Simulation summary

rev-vdW-DF2 run on the reaction (Cp)* + O* → cyclo[CCHCHCHCH]* + OH* on Mo(111) (remark: this method missed its lab check; the barrier may be far too high, as the path may not begin at the reactant's lowest pose) finished: activation energy Ea (reference: reactants adsorbed separately) = 1.31 eV
rev-vdW-DF2 run on the reaction RuCl2(CO)3* + H* → RuCl(CO)3* + HCl* on Ru(0001) (remark: this method missed its lab check; only an estimate, as no saddle converged) finished: activation energy Ea (reference: reactants adsorbed separately) = 1.73 eV
rev-vdW-DF2 run on reaction Rh(acac)3* + H* → Rh(acac)2* + Hacac* on Rh(111) precovered with 7.6 H per nm², 1.57 nm² cell, Hacac: acetylacetone (enol), acac: acetylacetonate (remark: this method missed its lab check on clean surfaces' barriers; the barrier may be too high, as the path starts above the reactants' lowest state; DFT didn't follow the whole path) finished: activation energy Ea (reference: reactants adsorbed separately) = 1.93 eV
optB88-vdW//rev-vdW-DF2 run on elementary step CH3NC(CH3)NCH2* + O* → CH3NC(CH3)NCH* + OH* on Ir(111) (remark: the same calculation in rev-vdW-DF2 missed its lab check) finished: activation energy Ea (reference: reactants adsorbed separately) = 1.39 eV